Calculations on an O atom (bonded to 1 Si at 1.69 Å and 2 Al at 1.85 to 1.94 Å; 4.7 Å from the defect's centre; 0.8 Å into the amorphous Al2O3 from the interface) at an O vacancy (charge +1; spin moment 1 μB; 2.6 Å into the amorphous Al2O3 from the interface) in a stack of amorphous Al2O3 on amorphous SiO2 with HSE06 ΔSCF (remark: atoms' shifts narrowly missed their lab check; one small model of the interface; the mean of any spin-split line) yield an O 1s core-electron binding energy shift (ΔCEBE), zeroed at the interior average of the amorphous Al2O3 film without the defect of 1.84 eV.

Calculations on Cl substituting for Al at the coincidence interface of Al-terminated θ-CuAl2(001) with Ta-terminated WC-type TaN(0001) (one solute atom per 1.08 nm², matched at 3:15 surface cells, rotated by 15°, TaN strained by 0.1% and -3.7%) with r²SCAN (remark: not checked against measurements; an idealized interface, with no sites tried inside the TaN; the solute relaxes over 1 Å off that site) yield a segregation energy at the most stable site, relative to a substitutional site in bulk CuAl2 (negative = favorable segregation) of -1.53 eV.

Calculations on a Zn atom (bonded to 4 O; 3.52 Å from the defect) at an O vacancy (charge 0; the missing O was bonded to 3 In and 1 Zn; nearest metals Zn at 1.7 Å, In at 2.0 Å, In at 2.2 Å, In at 2.8 Å and Zn at 3.0 Å) in amorphous In-Ga-Zn oxide (In:Ga:Zn = 5:1:3) with LAK on r2SCAN geometries (remark: such values missed their lab check; a learned potential made the glass; it may ionize in a larger cell) yield a zinc-67 quadrupolar coupling C_Q of 27.1 MHz.

Calculations on substitutional niobium on the silicon site (Nb(Si)) in β-Si3N4 (P6_3/m) (charge 0, spin 1/2, about Cs symmetry, nucleus: Si with 4 N at 1.69 to 1.74 Å, 3.03 Å from the atom with the most spin, mean of 2 alike) with HSE06 (remark: the isotropic part lacks core polarization) yield a smallest-magnitude principal value of the ²⁹Si hyperfine tensor of -31.4 MHz, an intermediate-magnitude principal value of the ²⁹Si hyperfine tensor of -31.8 MHz and a ²⁹Si principal hyperfine coupling constant of largest magnitude of -38.4 MHz.

Calculations on a Ga atom (neighbours O at 1.82, 1.85, 1.86 and 1.87 Å; nearest metal Zn at 2.94 Å) in a-In–Ga–Zn–O with cation ratio In:Ga:Zn = 5:1:6 (defect-free, quenched sample 7) with r²SCAN (remark: not checked against measurements; a learned potential made the glass) yield a Ga 1s XPS binding energy shift (initial-state approximation) referenced to the mean of all Ga sites in the defect-free film of -0.09 eV.

Calculations on gaseous TeH(hmds) (name: (bis(trimethylsilyl)amido)hydridotellurium) with binary-encounter-Bethe (BEB) theory on G0W0 levels//ωB97X-D3(BJ) (remark: this method missed its lab check) yield a peak electron-impact TICS of 34.6 Å².

With HSE06 ΔSCF on r2SCAN geometries, we obtain for a Zn atom (neighbours O at 2.02, 2.03, 2.05, 2.08 and 2.12 Å; nearest metal Zn at 2.92 Å; 3.69 Å from the defect) at interstitial H (charge +1; as a hydroxyl; nearest metals In at 2.7 Å, Zn at 2.7 Å, In at 2.8 Å, In at 2.9 Å and In at 3.2 Å) in indium zinc oxide (amorphous, 5 In per 1 Zn) (remark: not checked against measurements; a learned potential made the glass; includes a lasting rearrangement of the glass; without the cell's charged background, about 0.2 eV higher per unit of positive charge) a Zn 2p BE shift vs. mean Zn BE of the defect-free film of -0.38 eV.

Calculations on a Si dangling bond backed by two O and one Si near the SiO2/Si(111) interface (1.4 Å into the amorphous SiO2 from interface 1, total charge 0, reaction: Si• + HCl → Si-Cl + H) with r2SCAN+rVV10 (remark: one path at one site in one model; the released atom ends up bonded, not free; more than one step, with one saddle converged; not checked against measurements) yield a barrier height for the reverse reaction of 1.46 eV.

With RPBE on r2SCAN+rVV10 geometries, we obtain for a short-circuited Mo(110)/wurtzite Al0.67Sc0.33N(0001)/Mo(110) capacitor (8 cation planes thick, ordered alloy with zigzag chains of the rarer cation, bcc Mo strained to fit the film, abrupt single-domain model, with 1/3 H added for each outermost cation at its top interface) (remark: not checked against measurements; such voltages were far off in lab checks, mostly with the wrong sign) a built-in voltage Vbi (top minus bottom electron barrier, D = 0) of 0.00 V.

Calculations on one Hf atom on substrate-free monolayer 1H-MoTe2 with an isolated O_Te point defect in the top Te sublayer with RPBE on r2SCAN+rVV10 geometries (remark: the same calculation in r2SCAN+rVV10 missed its lab check; the atom pulls one of the sheet's from its place) yield a depth of the deepest binding site below the free-atom energy (positive if bound) of 4.97 eV and an energy at the most stable site relative to an adatom on the pristine sheet of -3.68 eV.

Calculations on the oxygen vacancy neighboring substitutional gallium on the titanium site (V(O)–Ga(Ti)) in rutile TiO2 (P4_2/mnm) (charge 0, spin 1/2, about C1 symmetry, nucleus: Ti with 6 O at 1.84 to 2.06 Å, 2.82 Å from the atom with the most spin) with HSE06 (remark: not checked against measurements; the defect's images may have set the spin's place) yield a nuclear quadrupole coupling constant CQ of ⁴⁷Ti of 20.1 MHz and a η of 0.33.

Calculations on the aqueous cleavage of the Si-B bond of SiH2(OH)-BH3⁻ (a cluster model of boron-doped silicon) by F⁻ with NH4⁺ (3 further explicit waters, etchant at 1 mol/L, its parts already together, direct path with no adduct) with DLPNO-CCSD(T)/CBS//B3LYP-D4 plus ωB97M-V/SMD solvation (remark: this method missed its lab check) yield a complexation free energy at 25 °C (reactant complex minus separated reactants) of 26.1 kJ mol⁻¹, a free energy of the first TS referenced to the isolated reactants, 2 H transferred, T = 25 °C of 127.4 kJ mol⁻¹, a free energy at 25 °C of the 1st intermediate, before bond scission, taking the separated reactants as zero of 58.7 kJ mol⁻¹, a free energy of the second transition state (2 hydrogen transfers) with respect to the isolated reactants at 25 °C of 72.0 kJ mol⁻¹, a G(INT2) − G(separated reactants), bond intact, 25 °C of 51.9 kJ mol⁻¹ and a Gibbs energy of the third transition state relative to the separated reactants (Si-F forms and Si-B breaks, 25 °C) of 63.3 kJ/mol.

Calculations on substitutional carbon on the oxygen site (C(O)) in bixbyite In2O3 (net spin 0 μB at charge +6 and 1 μB at charge +5) with HSE06 (remark: it has rearranged away from the named sites; one charge is never the lowest (negative U); an unsure charge correction; the host also self-traps holes; such energies were too low in their lab check) yield a vertical emission energy for radiative hole capture at charge state +5 of 0.87 eV.

With RPBE, we obtain for a regular silicon-silicon bond near the interface of SiO2 on Si0.5Ge0.5(001) biaxially strained to match silicon (1.6 Å into the Si0.5Ge0.5 from interface 1, total charge 0, reaction: Si-Si + HCl → Si-Cl + H-Si) (remark: one path at one site in one model; more than one step, with one saddle converged; not checked against measurements) an activation energy of the forward reaction of 1.32 eV and a barrier height for the reverse reaction of 0.66 eV.

Calculations on a Si atom (bonded to 2 Si at 2.36 Å and 1 Ge at 2.48 Å; 2.1 Å from the defect's centre; 6.0 Å into the Si0.5Ge0.5 from the interface) at a Ge vacancy (charge -2; 4.9 Å into the Si0.5Ge0.5 from the interface) in a stack of pseudomorphic Si0.5Ge0.5 layer on the Si(001) substrate with PBEsol ΔSCF on HSE06 geometries (remark: atoms' shifts narrowly missed their lab check; one small model of the interface; the frozen core made Si's shifts 12% too large in test molecules) yield a Si 2p core-level shift (CLS) referenced to the same atom in the defect-free cell of -0.68 eV, an initial-state contribution to the Si 2p core-level shift relative to the same atom without the defect of -0.49 eV and a screening part of the defect-induced Si 2p core-level shift (same atom, with vs. without the defect) of -0.19 eV.

With r2SCAN+rVV10, we obtain for a neutral Sn atom on Al's site in adsorbate-free AlN(11-20) (1.07 nm² cell) (remark: the reference has a trapped carrier, so it depends on that one's depth; charges from the smooth valence density) a Bader charge of the Sn atom (in the top atomic layer) of 1.49 e, a Bader charge of the Sn atom (in the second atomic layer) of 1.95 e, a Bader charge of the Sn atom (in the third atomic layer) of 1.96 e, a Bader charge of the Sn atom (in the fourth atomic layer) of 1.98 e and a Bader charge of the Sn atom (in the fifth atomic layer) of 1.97 e.